Calculated properties

Formula  Case  Functional  Remark  Formation energy at the Fermi energy of the electrode, using the F₂ molecule as the chemical potential reference [eV]
F interstitial in an amorphous ZrO₂ stack sandwiched between TiN(001) electrodes, with 5.2 more O atoms per nm²  2.4 Å from the outermost atomic plane of the electrode at interface 1, 8.6×10¹³ cm⁻²  LAK  one site in one model; only metastable here; includes a wider rearrangement of the stack; not checked against measurements  -2.21